FeIrCu2 (P4mm, #99); TM (remark: not the ground state); DOS within ~0.2 eV of EF: 0.902 states/eV per atom; mean magnitude of the group velocity on the Fermi surface: 3.258 10⁵ m/s; spin polarisation in the vicinity of the Fermi level: 8.83 %; largest local spin magnetic moment μ_spin: 2.561 μ_B
Fe2Co (P-3m1), +3% biaxial strain in the (0001) plane, other dimensions held; r²SCAN+rVV10; DOS within ~0.2 eV of EF: 0.382 states/eV per atom; spin polarisation in the vicinity of the Fermi level: -32.09 %; largest local spin magnetic moment μ_spin: 3.009 μ_B
Sc4Co (I4/m, #87), +0.5% biaxial strain parallel to (100); r²SCAN+rVV10; DOS within ~0.2 eV of EF: 1.098 states/eV per atom
SrAuZn2Sn (I4mm, #107); WC; DOS within ~0.2 eV of EF: 0.374 states/eV per atom
V2GeSi3 (Amm2, #38), in the unit cell of W2GeSi3; PBEsol; DOS within ~0.2 eV of EF: 0.448 states/eV per atom; intraband plasma frequency ωp (isotropic average): 4.574 eV; direction-averaged ρλ: 12.23 10⁻¹⁶ Ω m²
orthorhombic CuTe, +1.5% biaxial strain parallel to (001); rVV10 (remark: doubtful); DOS within ~0.2 eV of EF: 0.436 states/eV per atom; mean magnitude of the group velocity on the Fermi surface: 6.116 10⁵ m/s
Ta3CN2 (Cm, #8); PBEsol; DOS within ~0.2 eV of EF: 0.446 states/eV per atom; intraband plasma frequency ωp (isotropic average): 3.986 eV; direction-averaged ρλ: 13.11 10⁻¹⁶ Ω m²
HfCuGe (P63mc, #186), in the unit cell of HfCuSn; LDA; DOS within ~0.2 eV of EF: 0.387 states/eV per atom
A15 Mo3Sn (Pm-3n, #223), -0.8% biaxial strain parallel to (110); HISS; DOS within ~0.2 eV of EF: 0.458 states/eV per atom; energy relative to the unstrained structure: 2.948 meV atom⁻¹; avg. in-plane stress (+ = tension): -3.683 GPa
MgZr3As (Pm-3m); LDA; DOS within ~0.2 eV of EF: 0.741 states/eV per atom; G_Hill: 41.79 GPa; Hill-averaged Young's modulus: 109.6 GPa; elastic stiffness constant C11: 245.2 GPa; elastic stiffness constant C12: 22.23 GPa; elastic stiffness constant C44: 18.57 GPa
Cu3AsS4 (P-43m, #215), +1% uniaxial deformation along [110]; WC; DOS within ~0.2 eV of EF: 0.350 states/eV per atom
CdMnP (P4/nmm); LDA; DOS within ~0.2 eV of EF: 0.669 states/eV per atom; largest local spin magnetic moment μ_spin: 0.000 μ_B; spin polarisation in the vicinity of the Fermi level: -29.31 %
Ti2Sn (I4/mmm), +3.6% shear strain between [001] and [100]; r²SCAN-L; DOS within ~0.2 eV of EF: 1.117 states/eV per atom; mean magnitude of the group velocity on the Fermi surface: 1.799 10⁵ m/s; energy relative to the unstrained structure: 6.951 meV atom⁻¹; shear stress: 3.347 GPa
half-Heusler VNiSb, P = 2.5 GPa; PBEsol+SOC; DOS within ~0.2 eV of EF: 1.016 states/eV per atom; largest local spin magnetic moment μ_spin: 1.738 μ_B; maximum absolute m_orb over all atomic sites: 0.028 μ_B
In3GaAs2Sb2 (C2/m, #12); r²SCAN+SOC; DOS within ~0.2 eV of EF: 0.483 states/eV per atom
ZrAuCu4 (F-43m, #216), -1.6% biaxial strain parallel to (111); HSE06; DOS within ~0.2 eV of EF: 0.414 states/eV per atom; energy relative to the unstrained structure: 6.683 meV atom⁻¹; avg. in-plane stress (+ = tension): -4.855 GPa
HfV3P2 (I4mm); HISS; DOS within ~0.2 eV of EF: 0.411 states/eV per atom
NdRuSi3 (I4mm, #107); PBEsol+U (remark: doubtful: the cell isn't fully relaxed); DOS within ~0.2 eV of EF: 0.366 states/eV per atom; spin polarisation in the vicinity of the Fermi level: -2.09 %; largest local spin magnetic moment μ_spin: 2.867 μ_B
Cu2PS4 (I-42m), +1.2% biaxial strain in the (001) plane; PBEsol; DOS within ~0.2 eV of EF: 0.889 states/eV per atom; energy relative to the unstrained structure: 0.419 meV atom⁻¹; avg. in-plane stress (+ = tension): 0.265 GPa
ScTiP2 (P4/mmm, #123); rev-vdW-DF2; DOS within ~0.2 eV of EF: 0.492 states/eV per atom; mean magnitude of the group velocity on the Fermi surface: 4.831 10⁵ m/s
Hf4P (Pm-3m, #221); LDA; DOS within ~0.2 eV of EF: 1.067 states/eV per atom
ScGe2 (Cmcm, #63), +2% biaxial strain parallel to (001); r²SCAN+D3(BJ); DOS within ~0.2 eV of EF: 0.396 states/eV per atom; energy relative to the unstrained structure: 7.104 meV atom⁻¹; avg. in-plane stress (+ = tension): 3.041 GPa
La2CoRh2Ni (C2/m, #12), +1.6% strain along the [010] axis, no transverse cell relaxation; r²SCAN+SOC; DOS within ~0.2 eV of EF: 0.741 states/eV per atom
ZrVNbN3 (P3m1, #156), in the unit cell of ZrTiNbN3; HSE12s (remark: doubtful: the cell isn't fully relaxed); DOS within ~0.2 eV of EF: 0.365 states/eV per atom
Cr6PdPtN2 (Fm-3m, #225), shear strain of +2.25% between the [001] and [110] directions; PBEsol (remark: doubtful: two programs disagree under PBEsol); DOS within ~0.2 eV of EF: 1.036 states/eV per atom; largest local spin magnetic moment μ_spin: 1.274 μ_B; energy relative to the unstrained structure: -15.78 meV atom⁻¹
VW (Pm-3m); r2SCAN; DOS within ~0.2 eV of EF: 0.819 states/eV per atom; mean magnitude of the group velocity on the Fermi surface: 5.782 10⁵ m/s; intraband plasma frequency ωp (isotropic average): 7.819 eV; direction-averaged ρλ: 5.675 10⁻¹⁶ Ω m²
Ga3AlAs3Bi (R3m, #160); r2SCAN; DOS within ~0.2 eV of EF: 0.032 states/eV per atom
VS2 (R-3m, #166), -0.8% biaxial strain parallel to (0001); r²SCAN+D3(BJ); DOS within ~0.2 eV of EF: 0.333 states/eV per atom; mean magnitude of the group velocity on the Fermi surface: 3.954 10⁵ m/s; spin polarisation in the vicinity of the Fermi level: -5.87 %; largest local spin magnetic moment μ_spin: 0.791 μ_B; energy relative to the unstrained structure: 11.17 meV atom⁻¹; avg. in-plane stress (+ = tension): -3.771 GPa
Sc3PdGa2 (P4/mmm, #123); HSE06; DOS within ~0.2 eV of EF: 0.281 states/eV per atom
AlLa2 (P4/mmm); AM05; DOS within ~0.2 eV of EF: 1.001 states/eV per atom
SnGe5C2 (R3m, #160), -0.75% biaxial strain parallel to (0001); HSE06; DOS within ~0.2 eV of EF: 0.055 states/eV per atom; energy relative to the unstrained structure: 1.321 meV atom⁻¹; avg. in-plane stress (+ = tension): -1.573 GPa
BaRu2O6 (P-31m), on the lattice of CaRu2O6; BLYP; DOS within ~0.2 eV of EF: 0.548 states/eV per atom